DFT results

We ran WC on trigonal Mg2Cd2SSe3 [P3m1, no. 156] (biaxially strained by -1% in the (11-20) plane) and found that its energy relative to the unstrained cell is 1.192 meV/atom and its mean in-plane stress, positive in tension is -0.645 GPa.
When rhombohedral CsNCO [R3m, no. 160] is calculated with PBEsol (remark: doubtful), the hole mass (harmonic mean over directions) is 2.695 m_e.
When tetragonal RuCuGa [P4/nmm, no. 129] is calculated with vdW-DF-cx, the density of states within about 0.2 eV of the Fermi level is 0.611 states/eV per atom.
We ran PET-OMat-S (machine-learned potential) on GaAl2B2N5 [R3m] (remark: without LO-TO splitting) and found that its top optical phonon is 1156 cm-1.
We ran PBEsol on cubic Nb6RuAu [Pm-3, no. 200] and found that its bulk modulus is 214 GPa.
When SrCaAg2 [Fm-3m] is calculated with PBEsol, the elastic constant C44 is 18.14 GPa, the Drude plasma energy (mean over directions) is 5.658 eV, the resistivity times mean free path, ρλ (mean over directions) is 10.70 10⁻¹⁶ Ω m², the Poisson's ratio (Hill average) is 0.308, the longitudinal speed of sound in a polycrystal is 3.290 km/s and the transverse speed of sound in a polycrystal is 1.732 km/s.
When rhombohedral Hf2PtSe6 [R-3, no. 148] is calculated with MS-B86bl (remark: doubtful: it includes the strain energy of another functional's geometry), the energy of formation is -0.93 eV/atom.
When orthorhombic V5Ga [Cmmm, no. 65] is calculated with PET-MAD-S 1.6 (machine-learned potential), the volume is 13.5 Å³/atom.
We ran r2SCAN on rhombohedral AgB [R-3m, no. 166] and found that its bulk modulus is 134 GPa.
We ran r2SCAN+D3(BJ) on trigonal Hf2Ti2SSe7 [P3m1, no. 156] (biaxially strained by +1% in the (0001) plane) and found that its lowest optical phonon at the zone centre (negative if imaginary) is 16.49 cm⁻¹.
When YRuZn [P-6m2] is calculated with WC, the computed band gap is 0.00 eV.
We ran PBEsol on LaInSe2 [P21/m] and found that its energy of formation is -1.37 eV/atom.
We ran vdW-DF-cx on tetragonal ZrTa [P4/nmm, no. 129] and found that its lowest optical phonon at the zone centre (negative if imaginary) is 102.0 cm⁻¹.
We ran BEEF-vdW on WPd3 [P63/mmc] and found that its lowest optical phonon at the zone centre (negative if imaginary) is 88.90 cm⁻¹.
We ran r2SCAN on hexagonal ScTaB4 [P6/mmm, no. 191] and found that its volume is 9.4 Å³/atom.
When Ba4SeTe3 [Pmmm] is calculated with PBEsol, the hole mass (harmonic mean over directions) is 0.400 m_e, the shear modulus (Hill average) is 18.86 GPa, the Young's modulus (Hill average) is 47.69 GPa, the Poisson's ratio (Hill average) is 0.264 and the longitudinal speed of sound in a polycrystal is 3.356 km/s.
We ran MACE-MPA-0 (machine-learned potential) on LaCuS2 [P3m1] (+0.75% shear strain between [0001] and [1-100]) (remark: without LO-TO splitting) and found that its top optical phonon is 311 cm-1.
We ran HSE06 on Hf2ZrTiO8 [I-42m] and found that its computed smallest direct gap is 5.286 eV.
When orthorhombic Ca2MgSe3 [Immm, no. 71] is calculated with PBEsol, the static permittivity is 17.7.
When rhombohedral ordered CdS0.2Se0.8 [R3m, no. 160] is calculated with Stillinger-Weber (force field) (remark: without LO-TO splitting), the top optical phonon is 358 cm-1.
When tetragonal Mg2BC2 [I4/mmm, no. 139] is calculated with HSE12, the volume is 11.5 Å³/atom.
We ran HSE06 on rhombohedral Au3InSnBi [R3, no. 146] and found that its volume is 23.4 Å³/atom.
When HfZr3V4Ge4 [I4mm] is calculated with PET-OMat-S (machine-learned potential), the transverse speed of sound in a polycrystal is 2.420 km/s and the elastic Debye temperature is 315.9 K.
We ran PET-OMAD-S (machine-learned potential) on cubic SrSc2Se4 [Fd-3m, no. 227] and found that its energy of formation is -1.70 eV/atom.